DFT results

formula & method & remark & shortest distance to an F atom at the most stable adsorption site [Å] & vertical distance above the outermost atom of the clean surface, at the minimum-energy site [Å] & adatom local spin magnetic moment, magnitude, by Hirshfeld analysis at the energetically most favourable site [Bohr magnetons] \\
\hline
isolated Cu adatom on F-covered Si(111) (F bound 1:1 to the top-layer Si atoms) & r2SCAN+rVV10 & the adatom is metastable, as it's lower once it enters or rearranges the surface; may depend on the cell and k-mesh; an idealized termination & 2.20 & -0.09 & 0.02 \\